DFT results

compound & symmetry & system & method & remark & result & experiment \\
\hline
Pt$_2$Nb$_2$S$_7$Br & Cm & dopants far apart & r2SCAN+D3(BJ) & - & closest separation of the Br atom pair 6.569 Å & - \\
CuNi$_4$Ca$_2$Ge$_3$ & P-4m2 & neutral Ni vacancy (V$_{\mathrm{Ni}}$) (site 1 of 3), simulation box of 30 atoms & r²SCAN & - & density of states N(E) averaged over approximately E$_F$ ± 0.4 eV 0.582 states/eV per atom & - \\
Co$_6$Hf$_2$B & Fm-3m & - & PET-OMat-S (machine-learned potential) & - & volume per atom 11.8 Å3/atom & - \\
AuPd$_2$Ba(10-10) surface & R-3m & 6.7 Å thin film & optB88-vdW & - & density of states N(E) averaged over approximately E$_F$ ± 0.2 eV 0.418 states/eV per atom & - \\
NaGeP & P63mc & - & SevenNet-l3i5 (machine-learned potential) & - & ΔH$_f$ -0.30 eV per atom & - \\
PtFe$_2$(001) surface & I4$_1$/amd & 11.3 Å thin film & EV93 & - & magnetic moment per atom 2.04 μ_B/atom & - \\
AuKTe$_2$ & P4/mbm & - & LDA & doubtful & harmonic mean of the directional hole effective masses 1.442 m₀ & - \\
Sn$_3$Si$_5$Ge$_8$ & R3m & - & rev-vdW-DF2 & - & density of states N(E) averaged over approximately E$_F$ ± 0.4 eV 0.087 states/eV per atom & - \\
InIr$_4$Sc$_5$ & P4/mmm & - & PET-OMat-S (machine-learned potential) & - & G$_{VRH}$ 56.83 GPa; VRH Young's modulus 145.4 GPa; elastic stiffness constant C$_{11}$ 223.8 GPa; elastic stiffness constant C$_{12}$ 73.97 GPa; elastic stiffness constant C$_{13}$ 74.77 GPa; elastic stiffness constant C$_{33}$ 129.6 GPa & - \\
hcp Sn(0001) surface & P6$_3$/mmc & 10.7 Å thin film & LDA+SOC & doubtful: it includes the strain energy of another functional's geometry & specific surface energy 0.57 J/m^2 & Sn (I41/amd): mean surface energy = 0.69 J/m² \\
FeCu4Se4 & I-42m & - & MACE-MPA-0 (machine-learned potential) & - & bulk modulus B$_0$ 53 GPa & - \\
Ca2CoCuN2 & Pmmm & - & PBE0 & - & calculated widest gap in the density of states around E$_F$ 2.053 eV; calculated E$_{LUMO}$ − E$_{HOMO}$ 2.053 eV; maximum site-projected spin moment 1.737 μB & - \\
In6Se3S2 & C2/m & neutral S interstitial, 33-atom cell, from the pure elements & HSE06 & doubtful: it includes the strain energy of another functional's geometry & E$_{form}$ 0.12 eV & - \\
AgSn2InTe4 & P2/m & - & r²SCAN & - & density of states N(E) averaged over approximately E$_F$ ± 0.4 eV 0.353 states/eV per atom & - \\
BaSiO$_3$ & R-3m & - & HSE06 & - & unit-cell parameter a 5.535 Å; c lattice constant 19.93 Å; mass per unit volume 6.032 g/cm3; average nearest-neighbor distance ⟨d$_{NN}$⟩ 2.003 Å; mean Ba–neighbor distance (12 nearest neighbors) 2.807 Å & BaSiO3 (P212121): density = 4.4 g/cm³ \\
ZrS$_2$I$_2$ & C2/m & neutral Zr antisite on the S site (Zr$_{\mathrm{S}}$) (site 1 of 2), simulation box of 30 atoms & N12-SX & - & calculated widest gap in the density of states around E$_F$ 0.906 eV; calculated E$_{LUMO}$ − E$_{HOMO}$ 0.759 eV; net spin magnetic moment per cell 2 μB; maximum site-projected spin moment 0.968 μB & - \\
Mo$_2$V & - & film with its surfaces parallel to the (010) planes, approx. thickness: 11 Å, orientation: {110} (parent cubic basis), substitution: Nb for outermost V & LDA & - & density of states N(E) averaged over approximately E$_F$ ± 0.2 eV 0.825 states/eV per atom & - \\
BeNaP & P6$_3$/mmc & - & r²SCAN & - & calculated widest gap in the density of states around E$_F$ 1.835 eV; calculated E$_{LUMO}$ − E$_{HOMO}$ 1.835 eV & - \\
LuTaN2O & Fmmm & - & MACE-MPA-0 (machine-learned potential) & - & volume per atom 12.3 Å3/atom & - \\
AlB2P2Sb & P3m1 & - & PBEsol & - & G$_{VRH}$ 74.72 GPa; VRH Young's modulus 181.9 GPa; Poisson's ratio (Voigt–Reuss–Hill average) 0.217; v$_L$ (polycrystal) 7.305 km s⁻¹; speed of sound (shear waves, polycrystal) 4.391 km s⁻¹; Debye temperature from elastic constants 566.9 K & - \\
PdY$_2$Se(11-20) surface & R-3m & 7.9 Å thin film & r²SCAN & - & vacuum work function 3.20 eV & - \\
Ta$_2$Sr$_2$O$_7$ & C2/m & - & PBEsol & - & harmonic mean of the directional hole effective masses 1.661 m₀; G$_{VRH}$ 25.71 GPa; VRH Young's modulus 70.35 GPa; Poisson's ratio (Voigt–Reuss–Hill average) 0.368; v$_L$ (polycrystal) 4.704 km s⁻¹ & - \\
AuCa$_2$O$_2$Br(11-20) surface & R-3m & 5.7 Å thin film & HISS+SOC & - & VBM depth below vacuum 5.35 eV & - \\
Rb2KRhCl6 & P-3m1 & neutral Rh interstitial, 30-atom cell & DSH & - & net spin magnetic moment per cell 1 μB; maximum site-projected spin moment 0.508 μB & - \\
SnWS$_4$ & Cm & two-dimensional structure, 4 monolayers & rMS-RPBEl & - & vacuum work function 5.77 eV & - \\
Y$_4$AsSe$_3$ & Pm-3m & Lu-on-Y substitution (Lu$_{\mathrm{Y}}$) (next to 2 As and 4 Se), 1/16 substitution & PBEsol & - & substitution energy E$_{sub}$ 0.40 eV & - \\
Zn$_4$Cu$_3$Ru & P4/mmm & neutral Ru antisite on the Cu site (Ru$_{\mathrm{Cu}}$) (site 3 of 3), simulation box of 32 atoms & r2SCAN+SOC & - & density of states N(E) averaged over approximately E$_F$ ± 0.4 eV 0.368 states/eV per atom & - \\
GaNiScLu & I4/mmm & - & PBEsol & - & volume per atom 17.8 Å3/atom & - \\
La3AuAl3Si2 & P-62m & - & PBEsol & - & density of states N(E) averaged over approximately E$_F$ ± 0.2 eV 0.474 states/eV per atom; G$_{VRH}$ 34.76 GPa; VRH Young's modulus 91.13 GPa; elastic stiffness constant C$_{11}$ 99.71 GPa; elastic stiffness constant C$_{12}$ 70.89 GPa; elastic stiffness constant C$_{13}$ 58.10 GPa & - \\
Sr4TeSeH4 & P2/m & - & r²SCAN & doubtful & harmonic mean of the directional hole effective masses 0.794 m₀ & - \\
Al$_6$NiRu$_5$ & P4/mmm & - & HSEsol & - & density of states N(E) averaged over approximately E$_F$ ± 0.4 eV 0.479 states/eV per atom & - \\
Ga$_4$Pt$_{13}$Y$_6$ & Im-3m & Ir-on-Pt substitution (Ir$_{\mathrm{Pt}}$) (6-fold site), 1/26 substitution & r²SCAN & - & density of states N(E) averaged over approximately E$_F$ ± 0.4 eV 0.319 states/eV per atom & - \\